Computed values

the reaction SiCH3* → CH3* + Si* on Si-terminated PtSi(011) (axes b < a < c) by rev-vdW-DF2 (remark: this method missed its lab check) -> reaction barrier measured from the adsorbed reactant 1.45 eV
the reaction HCO* → CO* + H* on Rh(111) precovered with 6.0 CO per nm², 1.01 nm² cell by RPBE//rev-vdW-DF2 -> reaction barrier measured from the adsorbed reactant 0.47 eV, reverse activation barrier from the separately adsorbed products 1.48 eV, change in apparent activation energy relative to the clean surface, both measured from the gas phase 0.22 eV
reaction Mo((CH3)3CN)2(N(CH3)2)2* → Mo((CH3)3CN)2(CH3NCH2)(N(CH3)2)* + H* on Mo(110) precovered with 11.4 Si per nm², simulation cell of 1.75 nm² in the surface plane by optB88-vdW//rev-vdW-DF2 (remark: the same calculation in rev-vdW-DF2 missed its lab check on clean surfaces' barriers; the surface itself rearranges; the barrier may be too high, as the path starts above the reactants' lowest state) -> reaction barrier measured from the adsorbed reactant 1.11 eV
reaction acac* → CH3CCHC(CH3)O* + O* on Al-terminated RuAl(100), acac: acetylacetonate by optB88-vdW//rev-vdW-DF2 (remark: the same calculation in rev-vdW-DF2 missed its lab check) -> reaction barrier measured from the adsorbed reactant 0.58 eV
the reaction Ti(HCl)(NH2)Cl3* → Ti(NH2)Cl3* + HCl* on N/Ti-terminated TiN(100) by RPBE//rev-vdW-DF2 (remark: freeing the products takes more than this barrier; only an estimate, as no saddle converged; a reactant or product has no intact minimum; the top lies below the separated reactants or products) -> reaction barrier measured from the adsorbed reactant -0.08 eV
the reaction IrCl* → Ir* + Cl* on Ir(111) precovered with 5.8 I per nm², 1.03 nm² cell by r²SCAN+rVV10//rev-vdW-DF2 (remark: the same calculation in rev-vdW-DF2 missed its lab check on clean surfaces' barriers) -> reaction barrier measured from the adsorbed reactant 0.47 eV, reverse activation barrier from the separately adsorbed products 0.79 eV, change in apparent activation energy relative to the clean surface, both measured from the gas phase -0.27 eV
AlBrI* dissociation to AlI* + Br* on the Al$_{3}$Sc(111) surface exposing both Al and Sc by r²SCAN+rVV10//rev-vdW-DF2 (remark: the same calculation in rev-vdW-DF2 missed its lab check) -> reaction barrier measured from the adsorbed reactant 0.16 eV
the reaction CH3C(CH)CH* → CH3C(C)CH* + H* on Si-terminated Mo3Si(110) by r²SCAN+rVV10//rev-vdW-DF2 (remark: the same calculation in rev-vdW-DF2 missed its lab check) -> reaction barrier measured from the adsorbed reactant 0.81 eV
Al–CH$_{2}$CHCH$_{2}$ bond cleavage in adsorbed Al(CH$_{2}$CHCH$_{2}$), giving Al* + CH$_{2}$CHCH$_{2}$*, on Al/Rh-terminated RhAl(110) by rev-vdW-DF2 (remark: this method missed its lab check) -> reaction barrier measured from the adsorbed reactant 0.60 eV
transfer of one hydrogen atom from H$_{2}$O* to the surface, leaving OH*, on Ru(0001) initially covered with 1.9 EtCp groups/nm², simulation cell of 1.59 nm² in the surface plane by optB88-vdW//rev-vdW-DF2 (remark: the same calculation in rev-vdW-DF2 missed its lab check on clean surfaces' barriers) -> reaction barrier measured from the adsorbed reactant 0.62 eV, reverse activation barrier from the separately adsorbed products 1.16 eV
elementary step MoO$_{2}$Cl$_{2}$* → MoO$_{2}$Cl* + Cl* on the Si termination of tetragonal MoSi$_{2}$(112) at 12.1 nm⁻² O precoverage, simulation cell of 1.24 nm² in the surface plane by RPBE//rev-vdW-DF2 (remark: the surface itself rearranges; an adsorbed state may be short-lived; it may split as it lands; the layer has a lower arrangement that the search missed; the saddle has no imaginary mode on a rigid slab; the layer rearranges into a higher form than its reference, and a lower one may exist; may include a further rebuilding of the surface; DFT didn't follow the whole path) -> reaction barrier measured from the adsorbed reactant 3.14 eV
elementary step Mo(NH)F* → MoNF* + H* on β-Mo$_{2}$N(001) (Mo/N termination) by RPBE//rev-vdW-DF2 -> reaction barrier measured from the adsorbed reactant 1.17 eV